Computed values

Compound  Symmetry  Case  Functional  ΔE_f [eV/atom]  expt.
CuBeP  P4/nmm  -  DFT-r2SCAN  -0.06  -
Fe4SiO5(PO4)F  Cc, no. 9  -  r2SCAN+U  -2.20  -
Tl3BaCl5  I4/mmm  -  r2SCAN+rVV10  -1.78  -
Mg4CdS5  P3m1  -  HSEsol  -1.39  -
FeCrVO7  Pm, no. 6  -  DFT-PBE  -1.79  -
Ti2As  I4/mmm  -  DFT-r2SCAN  -0.93  -
BiAlF6  P4_122, no. 91  -  PBE0  -3.04  -
CaLaCoO4  P4/nmm, no. 129  treated as non-magnetic  DFT-r2SCAN  -2.71  -
GdCoGa5  P4/mmm  -  DFT-r2SCAN  -0.44  -
Li2CoInO4  C2/m  -  r2SCAN+U  -1.81  -
LaAuAl  Cmc2_1, no. 36  -  DFT-r2SCAN  -0.81  -
Bi2CuO2Br3  Imm2  -  r2SCANh  -0.97  -
La3GaI4  Immm, no. 71  -  rev-vdW-DF2  -1.19  -
MoAl5BC3  P3m1, no. 156  treated as non-magnetic  DFT-r2SCAN  -0.05  -
MnFeGaO4  Cm, no. 8  -  r2SCAN+U  -1.94  -
CaNi(SeO3)2  C2/c, no. 15  -  r2SCAN+U  -1.56  -
Nb3IrB4  Pmmm, no. 47  -  DFT-PBE  -0.71  -
AgFeCl6  P2/m, no. 10  -  r2SCAN+U  -0.67  -
Cs2MgCrCl6  C2/m, no. 12  -  r2SCAN+U+rVV10  -2.04  -
LuTaOs2  Pm-3m, no. 221  -  DFT-r2SCAN  -0.46  -
ErCl3  Cmcm, no. 63  -  DFT-r2SCAN  -2.60  ErCl3 (C2/m): formation enthalpy = -998.7 kJ/mol (298 K)
MgFe2As2  P2/c, no. 13  -  DFT-r2SCAN  -0.24  -
K3NaFeCl6  C2/m  -  r2SCAN+U+rVV10  -1.84  -
Cd3Fe(SO4)4  Pm, no. 6  -  DFT-PBEsol  -1.38  -
Heusler Ru2NbGa  -  -  DFT-r2SCAN  -0.58  -
LiSn2P2  R-3m, no. 166  -  rev-vdW-DF2  -0.21  -
Rb2AgBiCl6  Fm-3m, no. 225  -  r2SCAN+rVV10  -1.58  -
Cr2VN3  R-3m  -  DFT-PBE  -0.63  -
AcMn4Sn2  P42/mnm  -  DFT-r2SCAN  -0.28  -
BaPr2NiO5  Immm, no. 71  -  DFT-r2SCAN  -2.88  -
La2Mn2I  P6_3/mmc, no. 194  -  DFT-PBE  -0.38  -
NaInSeS  R3m, no. 160  -  DFT-r2SCAN  -1.05  -